Calculated properties

Calculations on trigonal YLuAl2O6 (space group P-3m1) ((0001) in-plane biaxial strain of -2.4%) with MACE-MPA-0 (machine-learned potential) yield a strain energy of 9.311 meV/atom and a mean in-plane stress σ_∥ (positive = tensile) of -5.471 GPa. With rigid-ion Morse (force field), we obtain for tetragonal Ba2LiScO4 (space group P4/mmm) a V/N of 18 Å^3/atom. Calculations on SrFeCO2 (space group P4/mmm) (spins alternating (100) planes) with DFT (PBE) yield a lattice parameter c of 4.028 Å, a density of 5.232 g/cm^3 and an average distance from each atom to its closest neighbor of 2.079 Å. Calculations on monoclinic TaNb2CN2 (space group C2/m) with DFT (PBEsol) (remark: doubtful: it includes the strain energy of another functional's geometry) yield a heat of formation of -1.0 eV atom⁻¹. With PBE+U, we obtain for tetragonal CsRbCo2F8 (space group P4/nmm) a magnetization M of 0.0 μB/atom. With PBE+U, we obtain for orthorhombic SrV2Ru2O9 (space group Cmc21) a magnetization M of 0.0 μB/atom. Calculations on Hf2Nb2CrN5 (space group I4/mmm) (+2.4% biaxial strain in the (001) plane, other dimensions held) with DFT (PBEsol) (remark: doubtful) yield a strain energy of 24.20 meV/atom. Calculations on Pt3PdGe4 (space group Pm) (-2% uniaxial strain along [010]) with DFT (PBE) yield a V/N of 17 Å^3/atom. With DFT-LDA, we obtain for tetragonal AuAlS2 (space group P4/mmm) ((010) in-plane biaxial strain of +0.5%) a computed band gap of 0.0 eV. With GFN1-xTB (tight binding), we obtain for rhombohedral HfSi4C5 (space group R3m) (remark: doubtful) a hole eff. mass (directional harmonic avg.) of 2.045 m₀. Calculations on monoclinic Ge4S5Se2Te (space group Cm) with DFT (PBEsol) yield an average distance from the Ge site to its 6 nearest neighbors of 2.522 Å. With DFT (PBE), we obtain for monoclinic Cd2SSe (space group Cm) a density of 5.007 g/cm^3 and an average distance from each atom to its closest neighbor of 2.597 Å. Calculations on monoclinic VPt3S8 (space group P2/m) with DFT (PBE) yield a magnetization M of 0.1 μB/atom. Calculations on rock salt caesium chloride (space group Fm-3m) with PBE+D3 (remark: doubtful) yield a hole eff. mass (directional harmonic avg.) of 1.997 m₀. Calculations on rhombohedral Ag2Hg3Cl4Br (space group R3m) with DFT (PBE) yield a heat of formation of -0.3 eV atom⁻¹. Calculations on tetragonal LuBa2Cu3O6 (space group P4/mmm) ((001) in-plane biaxial strain of -2.4%) with DFT (PBEsol) yield a strain energy of 16.09 meV/atom and a mean in-plane stress σ_∥ (positive = tensile) of -7.913 GPa.